Simulation summary

According to DFT (PBEsol), the neutral Si vacancy (next to 4 Ni) in CoNi₃Si₈ (space group Cmmm) (24-atom cell, μi = μi(pure element)) (remark: doubtful: it includes the strain energy of another functional's geometry) has a formation energy of 1.75 eV. At the PBE+D3(BJ) level, the neutral Te vacancy (site 2 of 6) in BiSb₃Te₆ (space group Cm) (30-atom cell, μi = μi(pure element)) shows a formation energy of 1.58 eV. At the DFT (PBE) level, neutral antisite P on the Ga sublattice in AlGa₃P₄ (space group P4̄3m) (32-atom cell, μi = μi(pure element)) (remark: doubtful: it includes the strain energy of another functional's geometry) shows a formation energy of 2.67 eV. According to DFT (PBEsol), the neutral Ge vacancy (site 2 of 2) in Si₃CGe₂ (space group P3m1) (24-atom cell, μi = μi(pure element)) (remark: doubtful) has a formation energy of 1.69 eV.